DFT results

Hf2BBi in P63/mmc by DFT (r2SCAN) -> average volume per atom 19.2 A^3/atom
rhombohedral lithium tantalum niobium oxide (Li2TaNbO6) in R3, No. 146, technetium dopant on a tantalum site by r2SCAN, against HSE06's band edges -> donor ionisation energy (EC − ED) 2.50 eV, acceptor CTL w.r.t. VBM 2.79 eV, deepest defect level measured from the nearest band edge 2.50 eV, defect PL peak position 1.72 eV, classical carrier capture barrier ΔEb 0.83 eV
monoclinic palladium boride (Pd5B2) in C2/c, No. 15, (11-1) surface by DFT (r2SCAN) -> E_vac − EF 4.84 eV
rhombohedral CO2 in R-3c, No. 167 by DFT (r2SCAN) -> heat of formation -1.35 eV per atom
CuInSnS4 thiospinel in Imma, No. 74, neutral vacant indium site, In-rich chemical potentials by DFT (r2SCAN) -> formation energy E_f 4.49 eV
cubic iron aluminum boride (Fe10AlB3) in Fm-3m, No. 225, (100) surface by DFT (r2SCAN) -> E_surf 2.54 J m⁻²
monoclinic Ta2VSe2S4 in C2/m, No. 12 by r2SCAN+rVV10 -> magnetization M 0.00 μB/atom
Ta3Pd in Pm-3n, (111) surface by DFT (r2SCAN) -> E_vac − EF 3.90 eV